First-principles data

gas-phase insertion pathway from WOF4 + SiHCl to WO(SiHClF)F3 by PBE0-D3(BJ)//ωB97X-D3(BJ) (remark: the same calculation in ωB97M-V missed its lab check on transition metals' reaction enthalpies) -> reaction enthalpy ΔHr (298 K) -202.2 kJ/mol
gas-phase conversion of MoO2(OH)Cl to MoO2(OH)2 via protonolysis by H2O with release of HCl by CCSD(T)//ωB97X-D3(BJ) (remark: the same calculation in ωB97M-V missed its lab check on transition metals' reaction enthalpies) -> reaction enthalpy ΔHr (298 K) 29.2 kJ/mol